Calculated properties

| Crystal | Symmetry | Functional | Result |
|---|---|---|---|
| SnSi2Ge | Cm | r²SCAN | mean distance from Si to its 4 nearest neighbours 2.465 Å; mean distance from Ge to its 4 nearest neighbours 2.493 Å |
| C4Si2TiV | No. 6 | r²SCAN | mean distance from Si to its 4 nearest neighbours 1.894 Å; mean distance from V to its 4 nearest neighbours 1.950 Å |